rev-vdW-DF2//r2SCAN+rVV10 run on hydroxyl-covered wurtzite ZnO(0001) (bridging OH coverage 5.6 nm⁻²), reaction MoO2Cl2 → MoO2Cl* + Cl* at a full inhibitor layer of (dimethylamino)trimethylsilane (bound by SiMe3(NMe2) + H* → SiC3H9* + C2H7N; 2.8 per nm²), less one molecule per cell,, slab cell with a surface area of 1.44 nm² (remark: not checked against measurements; the polar slab has an unscreened field) finished: ΔE‡ relative to the separated reactants = -1.57 eV, energy barrier with respect to the adsorbed state = 0.43 eV, inhibitor-induced shift in transition-state energy (inhibited minus uninhibited surface, each at its best site) = 1.38 eV, reaction energy with the products still adsorbed, referenced to the separated reactants = -2.29 eV
optB88-vdW//r2SCAN+rVV10 run on TiN(100) (clean surface), reaction [C3H4F3S]* + Ru(EtCp)2 → EtCp* + [C3H4F3S]Ru(EtCp) (Ru(EtCp)2 = bis(ethylcyclopentadienyl)ruthenium) at a full inhibitor layer of CF3C2H4SH (bound by CF3C2H4SH → C3H4SF3* + ½ H2; 5.6 per nm²), slab cell with a surface area of 1.78 nm² (remark: not checked against measurements; from a constrained structure, not a true saddle) finished: ΔE‡ relative to the separated reactants = 11.73 eV, energy barrier with respect to the adsorbed state = 12.67 eV
optB88-vdW//r2SCAN+rVV10 run on pristine Cu(111), reaction Ru(tmm)(CO)3 → Ru(CO)3* + tmm* (Ru(tmm)(CO)3 = tricarbonyl(trimethylenemethane)ruthenium) at a full inhibitor layer of octylphosphonic acid (bound by OctPO3H2 → PC8H18O3* + ½ H2; 5.4 per nm²), less one molecule per cell,, slab cell with a surface area of 1.48 nm² (remark: not checked against measurements; a surface atom is drawn up, over an unknown barrier; from a constrained structure, not a true saddle; its electronic state is in doubt; the inhibitors move aside, over an unknown barrier; the reference layer relaxed to a lower form) finished: ΔE‡ relative to the separated reactants = 2.92 eV, energy barrier with respect to the adsorbed state = 3.44 eV, inhibitor-induced shift in transition-state energy (inhibited minus uninhibited surface, each at its best site) = 3.02 eV
ωB97M-V//r2SCAN+rVV10 run on amorphous HfO2 with 6.7 OH per nm², reaction [C7H17NO2Si]H* + Hf(NMe2)4 → [C7H17NO2Si]Hf(NMe2)3* + HNMe2 (Hf(NMe2)4 = tetrakis(dimethylamido)hafnium) at a full inhibitor layer of (3-aminopropyl)triethoxysilane (bound by APTES + H* → SiC7H18NO2* + C2H6O; 1.7 per nm²), 1.19 nm² cell (remark: not checked against measurements; one patch of a glass that a learned potential made) finished: ΔE‡ relative to the separated reactants = -0.19 eV, energy barrier with respect to the adsorbed state = 0.85 eV, reaction energy with the products still adsorbed, referenced to the separated reactants = -0.87 eV, energy of the separated products relative to the separated reactants = -0.38 eV
r2SCAN+rVV10 run on hydroxylated rutile SnO2 (110) slab with 4.7 terminal OH/nm² and 4.7 bridging OH/nm², reaction O-H* + MoCl5 → O-MoCl4* + HCl, slab cell with a surface area of 1.29 nm² (remark: this method missed its lab check on barriers; other bonds change too; sensitive to the slab's thickness; the saddle may be that of another motion) finished: ΔE‡ relative to the separated reactants = -1.19 eV
rev-vdW-DF2//r2SCAN+rVV10 run on disordered RuO2 layer on Ru(0001), with 3.8 OH per nm² (a model of ruthenium's native oxide), reaction Ru(chd)(CO)3 → Ru(chd)(CO)2* + CO (Ru(chd)(CO)3 = tricarbonyl(1,3-cyclohexadiene)ruthenium), slab cell with a surface area of 1.57 nm² (remark: r2SCAN+rVV10 missed its lab check on barriers; a structure isn't fully relaxed; its electronic state is in doubt; one patch of a glass that a learned potential made; other bonds change too) finished: ΔE‡ relative to the separated reactants = 0.07 eV, maximum barrier from a local minimum on the reaction path = 1.19 eV
ωB97M-V//r2SCAN+rVV10 run on hydroxylated monoclinic ZrO2(-111), with 4.5 bridging OH per nm², reaction [C6H5N]H* + Zr(NMe2)4 → [C6H5N]Zr(NMe2)3* + HNMe2 (Zr(NMe2)4 = tetrakis(dimethylamido)zirconium) at a full inhibitor layer of aniline (bound by aniline + OH* → C6H6N* + H2O; 2.3 per nm²), less one molecule per cell,, 1.33 nm² cell (remark: not checked against measurements) finished: ΔE‡ relative to the separated reactants = -1.09 eV, energy barrier with respect to the adsorbed state = 1.37 eV, reaction energy with the products still adsorbed, referenced to the separated reactants = -2.42 eV, energy of the separated products relative to the separated reactants = -2.81 eV
rev-vdW-DF2//r2SCAN+rVV10 run on pristine Ru(0001), reaction Hf(NMe2)4 → Hf(NMe2)3* + NMe2* (Hf(NMe2)4 = tetrakis(dimethylamido)hafnium) at a full inhibitor layer of phenol (bound by phenol → C6H5O* + ½ H2; 2.5 per nm²), less one molecule per cell,, slab cell with a surface area of 1.57 nm² (remark: not checked against measurements; the inhibitors move aside, over an unknown barrier) finished: ΔE‡ relative to the separated reactants = 0.02 eV, energy barrier with respect to the adsorbed state = 0.93 eV, inhibitor-induced shift in transition-state energy (inhibited minus uninhibited surface, each at its best site) = 2.58 eV, reaction energy with the products still adsorbed, referenced to the separated reactants = -2.01 eV
ωB97M-V//r2SCAN+rVV10 run on a-SiO2 with an OH site density of 4.1 sites/nm², reaction O-H* + HfCl4 → O-HfCl3* + HCl at a full inhibitor layer of benzoic acid (bound by PhCOOH + OH* → C7H5O2* + H2O; 3.4 per nm²), slab cell with a surface area of 1.45 nm² (remark: not checked against measurements; one patch of a glass that a learned potential made; the slab has a lower form) finished: ΔE‡ relative to the separated reactants = 0.76 eV, energy barrier with respect to the adsorbed state = 1.88 eV, inhibitor-induced shift in transition-state energy (inhibited minus uninhibited surface, each at its best site) = 1.47 eV, reaction energy with the products still adsorbed, referenced to the separated reactants = 0.64 eV, energy of the separated products relative to the separated reactants = 0.31 eV
r2SCAN+rVV10 run on a-Al2O3 with an OH site density of 7.2 sites/nm², reaction [C6H5N]H* + ZnEt2 → [C6H5N]ZnEt* + C2H6 (ZnEt2 = diethylzinc) at a full inhibitor layer of aniline (bound by aniline + OH* → C6H6N* + H2O; 4.5 per nm²), less one molecule per cell,, slab cell with a surface area of 1.11 nm² (remark: not checked against measurements; an unconfirmed saddle; one patch of a glass that a learned potential made; the slab has a lower form) finished: ΔE‡ relative to the separated reactants = 0.78 eV
rev-vdW-DF2//r2SCAN+rVV10 run on bare cubic TaN(100), distorted, reaction [C2H3O2]* + Ta(NMe2)5 → NMe2* + [C2H3O2]Ta(NMe2)4* (Ta(NMe2)5 = pentakis(dimethylamido)tantalum) at a full inhibitor layer of acetic acid (bound by AcOH → C2H3O2* + ½ H2; 5.2 per nm²), less one molecule per cell,, 1.54 nm² cell (remark: not checked against measurements; from a constrained structure, not a true saddle; its electronic state is in doubt; the ideal slab's distortion is peculiar to this cell) finished: ΔE‡ relative to the separated reactants = 2.30 eV, energy barrier with respect to the adsorbed state = 3.23 eV
r2SCAN+rVV10 run on amorphous MoO3 with 4.1 OH/nm² (model of the native oxide on Mo), reaction Mo(C6H6)2 → Mo(C6H6)* + C6H6, slab cell with a surface area of 1.46 nm² (remark: this method missed its lab check on barriers; a higher saddle may lie on the way; a lower path may exist; a structure isn't fully relaxed; from a constrained structure, not a true saddle; its electronic state is in doubt; one patch of a glass that a learned potential made; other bonds change too; the path was followed in a higher electronic state) finished: ΔE‡ relative to the separated reactants = -1.15 eV